## NiAl (CsCl prototype) with Al replaced by Co at the Σ5 [001](210) STGB, 2.73 solute atoms per nm²
LDA results
remark: the functionals differ on the solute's moment
m_Co, magnetic moment of the Co solute: 0.67 Bohr magnetons